CePdTl(0001) slab (space group P6̄2m, No. 189), outermost layer Pd₂Tl₃, subsurface Ce₃Pd and, on the other side, outermost layer Ce₃Pd, subsurface Pd₂Tl₃ by DFT-r2SCAN => γ_avg 1.11 J/m2, mean tensile surface stress averaged over in-plane directions 0.8 N/m
Zn2Sn2As3P (space group C2), (110) surface, ending in half a plane of As over Zn and, on the other side, ending in half a plane of As over Zn, As and Sn by r2SCAN+rVV10 => γ_avg 0.92 J/m2, mean tensile surface stress averaged over in-plane directions 1.6 N/m
Zr4CoP (space group P4/mcc), (001) surface, ending in 4 Zr over CoP and, on the other side, ending in CoP over 4 Zr by DFT-r2SCAN => γ_avg 1.81 J/m2, mean tensile surface stress averaged over in-plane directions 0.3 N/m
antiperovskite Mn₃RhN(100) slab (space group Pm3̄m, No. 221), outermost layer Mn₂N, subsurface MnRh and, on the other side, outermost layer MnRh, subsurface Mn₂N by DFT-r2SCAN => γ_avg 1.59 J/m2, mean tensile surface stress averaged over in-plane directions 2.5 N/m